Simulation summary

trigonal CeThPO$_{2}$ (P3m1), temperature: 300 by Boltzmann equation in PET-OMat, on a structure that the potential relaxed and DFT didn't → κ$_{C}$/(κ$_{P}$ + κ$_{C}$) at 300 K (phonon BTE, ML potential) 1.55 %, proportion of heat-carrying phonon scattering due to 4-phonon interactions at 300 K (Peierls-Boltzmann equation, machine-learning force field) 3.5 %, phonon mean free path at 50% cumulative lattice thermal conductivity at 300 K (BTE, machine-learning potential) 50.3 nm, phonon thermal conductivity along a at 300 K from the BTE with MLIP force constants 6.75 W/(m·K), lattice thermal conductivity κ$_{b}$ at 300 K from BTE calculations with an ML potential 6.75 W/(m·K), c-axis lattice thermal conductivity at 300 K from the Boltzmann transport equation with a machine-learned potential 5.95 W/(m·K)
orthorhombic TlCo$_{2}$Te$_{2}$ (Cmmm), (010) face by r²SCAN → surface formation energy 0.2 J/m^2